Compound  Space group  Method  Remark  Formation energy [eV atom⁻¹]
ordered LiIn0.5Al0.5SSe  P1, triclinic  MACE-MPA-0 (machine-learned potential)  -  -1.1
ScZrTi2Bi2  I4mm, tetragonal  LAK  doubtful: it includes the strain energy of another functional's geometry  -0.2
Sc4P3Se  Pm-3m, cubic  r2SCAN  -  -1.8
Sc4P3S  Pm-3m, cubic  PET-OMAD-S (machine-learned potential)  -  -1.7
InSn2Sb  R3m, rhombohedral  PET-OMAD-S (machine-learned potential)  -  0.1
RhCu2Mg3  P4/mmm, tetragonal  rVV10  -  -0.3
Na2WO2F4  C2/m, monoclinic  r2SCAN  -  -2.6
Sr2Si3Al  P-6m2, hexagonal  MACE-MPA-0 (machine-learned potential)  -  -0.4
KCu3O2  P2, monoclinic  MACE-MPA-0 (machine-learned potential)  -  -0.7
CaGa2Bi2O7  R32, rhombohedral  SevenNet-l3i5 (machine-learned potential)  -  -1.7
WIrGe  F-43m  LAK  -  -0.1
ordered Cd0.25Hg0.75Se0.5S0.25Te0.25  Cm, monoclinic  PET-OMAD-S (machine-learned potential)  -  -0.3
In2Al2NSb3  R3m, rhombohedral  LAK  doubtful: it includes the strain energy of another functional's geometry  0.0
BaZn2O3  Immm  PBEsol  -  -1.9
MoRuNi2  I4/mmm, tetragonal  PBEsol  -  0.0
NbWMoSi6  Fmm2, orthorhombic  vdW-DF-cx  doubtful: it includes the strain energy of another functional's geometry  -0.5
Cu2In2Sn  P-3m1, trigonal  HSE06  doubtful: it includes the strain energy of another functional's geometry  0.1
AuTi2As3  P-4m2, tetragonal  PBEsol  -  -0.6
CsInCdBr6  P312, trigonal  PBEsol  -  -1.2
BiSnSbTe4  R3m, rhombohedral  rVV10  -  -0.2
Sr6Te2S3Se  C2, monoclinic  PET-OMat-S (machine-learned potential)  -  -2.0
W3MoC4  Amm2  r²SCAN+SOC  -  -0.2
SrAg2Te2  P-3m1, trigonal  vdW-DF3-opt2  -  -0.7
caesium tellurate  I4/mmm, tetragonal  LAK  doubtful: it includes the strain energy of another functional's geometry  -1.5
Cd8S2Te3Se3  P1  HSE06  -  -0.7
ScSbO4  Cmmm, orthorhombic  LDA  -  -2.7
BaAg2Ge3  P6/mmm, hexagonal  PET-OMat-S (machine-learned potential)  -  -0.2
Sc3In3SnGe2Al3  P-1, triclinic  PET-OMat-S (machine-learned potential)  -  -0.3
Cs2PbZn2Te4  C2/m, monoclinic  PBEsol  -  -0.7
ordered Hf0.75Ti0.25NBr  Pm, monoclinic  r²SCAN+D3(BJ)  -  -1.9
CsKTe  R-3m, rhombohedral  LDA  -  -1.0
Cr3W5  Im-3m, cubic  HSE06  -  0.4